First-principles data

We ran HSE06 (relaxed in HSE06) + transition-state theory with r2SCAN prefactors on hydrogen interstitial defect in a-Ga-Zn-O, Ga/Zn = 5/1 (174-atom supercell, sample 1) (remark: a learned potential made the glass; the activation energy is too high, to judge by measurements) and found that its E_a from an Arrhenius fit of the defect diffusivity over 100–400 °C, charge state +1 is 1.36 eV and its log₁₀(D₀ / cm² s⁻¹) for charge state +1, 100–400 °C is -1.5. When the gas-phase reaction SnCl3(hmds) → SnCl3 + hmds (hmds: bis(trimethylsilyl)amido) is calculated with ωB97M-V//PBE0-D3(BJ) (remark: not checked against measurements), the DH_298 (bond dissociation enthalpy) is 330.4 kJ/mol, the Δ_rG (298 K, 1 bar) is 265 kJ/mol, the Δ_rG (500 K, 1 bar) is 220 kJ/mol and the Δ_rG (700 K, 1 bar) is 175 kJ/mol. We ran HSE06 on r2SCAN geometries on an O atom (bonded to 2 In and 1 Ga at 1.84 to 2.22 Å) in a-In–Ga–Zn–O with cation ratio In:Ga:Zn = 2:2:1 (pristine, quenched model 6) (remark: such values missed their lab check; a learned potential made the glass) and found that its ¹⁷O quadrupole coupling constant (C_Q) is 5.21 MHz. When MoCl5 adsorbed on a full inhibitor layer of (dimethylamino)trimethylsilane (bound by SiMe3(NMe2) + H* → SiC3H9* + C2H7N; 2.7 per nm²) on OH-terminated amorphous Al2O3 (7.2 OH nm⁻²) (supercell area 1.11 nm², p_gas = 10 Pa) is calculated with transition-state theory on rev-vdW-DF2//r2SCAN+rVV10 (remark: not checked against measurements; one patch of a glass that a learned potential made; the slab has a lower form; with estimated vibrations), the log10 of the equilibrium fractional coverage of the molecular (non-dissociated) precursor state at 400 °C, ignoring its reactions is -9.2. We ran ωB97M-V//r2SCAN+rVV10 on the reaction SiH2Cl2(g) → SiH2Cl* + Cl* (dissociative adsorption) at two neighbouring atoms of a step's edge (bare C and bare C) on bilayer-stepped 4H-SiC(0001), otherwise H-saturated (A = 2.62 nm² per surface cell) (remark: not checked against measurements) and found that its binding energy before reaction (negative if bound) is -0.42 eV and its energy of reaction, from isolated reactants to product is -2.15 eV. When trimethyl(pyrrolidino)silane adsorbed on TiN(111), with a full layer of O in the places of the next N (undissociated, 1.08 molecules/nm²) is calculated with r2SCAN+rVV10 (remark: an idealized termination; a bond of the surface opens), the q_ads (Bader, net) is 0.21 e and the ΔΦ_ads is -2.71 eV. When Si_Hf in HfSi (#62) is calculated with LAK + defect scattering theory (remark: not checked against measurements; only the initial slope, as a whole at.% may add far less; spin-orbit coupling would change it), the direction-averaged residual resistivity per atomic percent in the dilute limit is 50.0 μΩ cm per at.%. When the reaction Mo(CO)6 → MoC6O6(NH2)* (in which the surface's Si-N bond parts, with what it took from the surface in brackets) at a full inhibitor layer of methanesulfonic acid (bound by MeSO3H + NH2* → CH3SO3* + NH3; 3.4 per nm²) on amorphous Si3N4 film surface with NH2 and NH site densities of 4.3 and 4.3 nm⁻², respectively (supercell area 1.16 nm², p_gas = 10 Pa) is calculated with transition-state theory on optB88-vdW//r2SCAN+rVV10 (remark: not checked against measurements; an unconfirmed saddle; its edge-sharing tetrahedra may be unusually reactive; one patch of a glass that a learned potential made; the product can fall back, so it assumes a further step that takes 1 s; the slab has a lower form; with estimated vibrations), the log10 of the net turnover frequency in s⁻¹ at 150 °C, neglecting competing reactions is -21.4, the log10 of the net turnover frequency in s⁻¹ at 250 °C, neglecting competing reactions is -17.4 and the log10 of the net turnover frequency in s⁻¹ at 350 °C, neglecting competing reactions is -15.9. When an isolated neutral Sc–Pd atom pair (most stable electronic state found, plus sign indicates excess positive charge on the Pd side) is calculated with scalar-relativistic r2SCAN, the dipole moment μ at an interatomic distance of 1.2 Å is -4.39 D, the dipole moment μ at an interatomic distance of 1.3 Å is -4.20 D, the dipole moment μ at an interatomic distance of 1.4 Å is -0.86 D, the dipole moment μ at an interatomic distance of 1.5 Å is -1.02 D, the dipole moment μ at an interatomic distance of 1.6 Å is -1.14 D and the dipole moment μ at an interatomic distance of 1.8 Å is -1.43 D. We ran r2SCAN+rVV10 on a 4-atom Pd cluster on bare AlN(10-10) (lowest flat-lying form) and found that its minimum intra-cluster Pd-Pd bond length is 2.58 angstrom, its shortest adsorbate–N(surface) distance is 2.02 angstrom, its Bader net charge on the supported cluster (positive = electron-deficient) is -1.02 e, its net spin magnetization of the cluster by Hirshfeld partitioning is 1.6 μB and its E_adh, frozen free-cluster reference (positive = bound) is 8.90 eV. When a Ga atom (bonded to 4 O; 3.20 Å from the defect) at interstitial H (charge -1; as H on metal; nearest metals In at 1.9 Å, In at 2.1 Å, In at 2.8 Å, In at 2.8 Å and Zn at 2.9 Å) in low-density amorphous structure of InGaZnO4 at 4.75 grams per cubic centimetre is calculated with HSE06 on r2SCAN geometries (remark: such values missed their lab check; a learned potential made the glass; the structure isn't a minimum in HSE06; usually not the lowest form at this charge), the ⁷¹Ga C_Q is 20.8 MHz. When Cl⁺ fragment ion production via e⁻ + SF5Cl → SF5 + Cl⁺ + 2e⁻ in the gas phase is calculated with PBE0-D3(BJ)//ωB97X-D3(BJ) (remark: not checked against measurements), the thermochemical reaction threshold ΔE(0 K) is 15.35 eV. We ran r2SCAN+rVV10//rev-vdW-DF2 on the elementary step CH2OH* + * → CH2* + OH* on Mo(110) (remark: the same calculation in rev-vdW-DF2 missed its lab check) and found that its forward activation barrier from the adsorbed reactant is 0.19 eV. We ran RPBE + Boltzmann transport on hexagonal B2Re (remark: the same calculation in r2SCAN missed its lab check) and found that its electron-phonon resistivity at 373 K along [100] is 17.8 micro-ohm cm, its electron-phonon resistivity at 373 K along [001] is 4.34 micro-ohm cm and its directionally averaged electron-phonon resistivity at 373 K is 8.76 micro-ohm cm. We ran DFT (r2SCAN) on H interstitial in 5:1:6 (In:Ga:Zn) amorphous In-Ga-Zn oxide (average over O sites having 3 In–O bonds) (remark: a learned potential made the glass; not checked against measurements) and found that its ΔE_site relative to the average oxygen site (charge +1) is -0.24 eV. When an O atom (in a molecule with no bond to the surface; bonded to P; accepting 2 H bonds from O) of intact adsorbed BuPO3H2 on OH-terminated α-cristobalite SiO2(101) bearing 4.9 single Si–OH groups per square nanometer (surface coverage 0.61 nm⁻²) is calculated with r2SCAN on r2SCAN+rVV10 geometries, the Bader charge on O in the ground state is -1.49 e, the Bader charge of O with the core hole (hole charge included) is -0.84 e and the core-hole-induced increase in the adsorbate's Bader electron count (overestimates CT) is 0.11. We ran PBE0-D3(BJ)/SMD//B3LYP-D4 on the rupture of the Si–N linkage upon OH⁻ attack on Si(NH2)3–NH2 (a molecular model of silicon nitride) in aqueous media (associative attack at 1 molar etchant, with 3 more water molecules included explicitly) (remark: this method missed its lab check; ωB97M-V's Si-N barriers are far below those from measured etch rates) and found that its maximum Gibbs energy rise from the reactants or any minimum to a later transition state at 25 °C is 73.6 kJ/mol and its lg(k/s⁻¹) per bond from Eyring theory at 25 °C and c(etchant) = 1 mol/L is -0.1. When V_Hf in monoclinic HfO2 (net magnetization 0 μB (q = -2), 1 μB (q = -3), metastable geometry for q = -2) is calculated with DFT (r2SCAN) (remark: one charge is never the lowest (negative U); one vibration describes it poorly; from an extrapolated curve; such values missed their lab check), the S_HR in charge state -2, from the geometry of charge state -3 is 59. We ran r2SCAN with a full core hole on an O atom (neighbours In at 2.10 Å (which has 6 O), In at 2.11 Å (5 O), Zn at 2.14 Å (4 O), In at 2.18 Å (4 O); 2.7 Å from the defect) at an O vacancy (charge 0; the missing O was bonded to 3 In and 1 Zn; nearest metals Zn at 1.9 Å, In at 2.0 Å, In at 2.1 Å, In at 2.3 Å and In at 3.7 Å) in a-In–Ga–Zn–O with cation ratio In:Ga:Zn = 4:1:1 (remark: such values missed their lab check; a learned potential made the glass; it may ionize in a larger cell) and found that its oxygen K-edge absorption threshold shift ΔE relative to the same atom in the absence of the defect is -0.73 eV and its O K-edge NEXAFS centroid shift referenced to the same atom without the defect is 0.01 eV. We ran rev-vdW-DF2 on an ordered monolayer of the carboxylic acid C7H6O2 (R-COOH → RCOO* + H*, R = phenyl, H* on a surface anion) on bare anatase TiO2(101) (5.17 molecules per nm², 2 per cell) (remark: this kind of calculation missed its lab check; protons moved, so the layer isn't quite the equation's product) and found that its monolayer thickness (top atom of the uncoated surface to top atom of the molecules, excluding H) is 6.3 angstrom. When the aqueous reaction H3PO4 + Y(OH)2(OY(OH)2(H2O))(H2O) → Y(OH)2(OP(O)(OH)2)(H2O) + Y(OH)3(H2O) (undissociated molecules at 1 mol/L in pure water, no explicit solvent) is calculated with r2SCAN-D4/SMD//B3LYP-D4 (remark: checked against only a few measurements), the reaction Gibbs energy Δ_rG at 25 °C is -31.8 kJ/mol. We ran PBE0-D3(BJ)//ωB97X-D3(BJ) on the gas-phase dissociative electron attachment e⁻ + Nb(NtBu)Cl → NbCl + NtBu⁻ (remark: not checked against measurements) and found that its thermochemical reaction threshold ΔE(0 K) is 5.07 eV. We ran r2SCAN+rVV10//rev-vdW-DF2 on CH2CHOH on W(110) (remark: the same calculation in rev-vdW-DF2 missed its lab check on binding energies) and found that its Gibbs free energy change on adsorption (harmonic) at 200 °C and 10 Pa is -1.02 eV, its Gibbs free energy change on adsorption (harmonic) at 300 °C and 10 Pa is -0.74 eV and its Gibbs free energy change on adsorption (harmonic) at 400 °C and 10 Pa is -0.46 eV. When S at the Σ9 (221)[1-10] symmetric tilt grain boundary in fcc Ir (substituting for Ir, 2.25 solute atoms per nm²) is calculated with r2SCAN + Landauer transport (remark: this method missed its lab check on pure metals' clean boundaries; may not be converged), the change in specific resistance relative to the clean grain boundary is 0.066 fΩ m², the areal resistance is 0.701 fΩ m², the 1 − T̄ (T̄ = mean electron transmission probability) is 57.9 % and the area-normalized Landauer conductance is 0.8259 ×10¹⁵ S/m². We ran HSE06-D3(BJ)//r2SCAN+rVV10 on the ligand transfer F* + AlCl(CH3)2 → CH3* + AlFCl(CH3), which hands CH3 to a top Zn atom (originally bonded to 5 F) on ZnF2(110) surface (surface area of 1.65 nm² per cell) (remark: not checked against measurements) and found that its initial-state adsorption energy E_ads (negative values indicate binding) is -2.00 eV, its energy change of reaction, separated reactants to products after desorption is 0.31 eV, its final-state energy before desorption, relative to the separated reactants is -1.95 eV, its product desorption energy is 2.26 eV and its reaction energy with the surface in its lowest-energy configuration found, separated reactants to separated products is 0.05 eV. When AlB2-type B2Y (crystal structure from r2SCAN) is calculated with PBEsol + Boltzmann transport with a constant mean free path (remark: the same calculation in r2SCAN missed its lab check; the mean Hall coefficient's sign depends on the scattering that is assumed), the 295 K ordinary Hall coeff. (low field, B along a, − for electrons, + for holes) is 0.761 ×10⁻¹⁰ m³/C, the ordinary part of the weak-field Hall coefficient at 295 K for H//c (R_H < 0 if electron-like) is -0.424 ×10⁻¹⁰ m³/C and the direction-averaged initial slope dρ_H/dB of the ordinary Hall resistivity at 295 K (negative if electron-like) is 0.366 ×10⁻¹⁰ m³/C. We ran DFT (r2SCAN) on Ru at the coincidence interface of Mo(110) with Al-terminated α-Al2O3(0001) (most stable interstitial site, one solute atom per 0.77 nm², matched at 11:4 surface cells, rotated by 7.1°, Al2O3 strained by 2.4% and -3.9%) (remark: not checked against measurements; an idealized interface, with no sites tried inside the Al2O3; the cell's two interfaces act on each other across the thin layer) and found that its segregation energy ΔE_seg from a bulk Mo substitutional site (negative if bound) is -0.69 eV. We ran binary-encounter-Bethe (BEB) theory on Hartree-Fock orbitals with an ωB97M-V threshold on gaseous CuCp(thf) (name: (cyclopentadienyl)(tetrahydrofuran)copper) (remark: not checked against measurements; Hartree-Fock's electronic state may differ from DFT's) and found that its total electron impact ionisation cross-section at 8 eV is 0.545 Å², its total electron impact ionisation cross-section at 10 eV is 1.56 Å², its total electron impact ionisation cross-section at 12 eV is 2.44 Å², its total electron impact ionisation cross-section at 15 eV is 4.29 Å², its total electron impact ionisation cross-section at 20 eV is 8.63 Å² and its total electron impact ionisation cross-section at 30 eV is 15.9 Å². When the reaction Ir(CH3CH(CH2)CH3)F5* → Ir(CH3C(CH2)CH3)F5* + H* on Al/Ir-terminated IrAl(110) is calculated with rev-vdW-DF2 (remark: this method missed its lab check; a bond is so stretched that an adsorbate may be little more than its pieces), the forward activation barrier from the adsorbed reactant is 0.73 eV. We ran optB88-vdW//rev-vdW-DF2 on the dissociation of SiHN(C(CH3)(NCH3))(CH3)* into SiN(C(CH3)(NCH3))(CH3)* and H* on Si-terminated CoSi2(111) (remark: not checked against measurements) and found that its ΔE_rxn (species adsorbed separately) is -0.21 eV. When gaseous ZrCl3I (name: trichloroiodozirconium) is calculated with r2SCAN-D4//ωB97X-D3(BJ), the ionisation energy (vertical) is 10.00 eV. We ran HSE06 on r2SCAN geometries on a Ga atom (bonded to 4 O; 3.02 Å from the defect) at an O vacancy (charge +2; the missing O was bonded to 2 In and 1 Ga; nearest metals In at 2.0 Å, In at 2.4 Å, Ga at 2.6 Å, Ga at 3.0 Å and Ga at 3.4 Å) in a-In–Ga–Zn–O with cation ratio In:Ga:Zn = 3:2:1 (remark: such values missed their lab check; a learned potential made the glass) and found that its ⁷¹Ga C_Q is -12.6 MHz.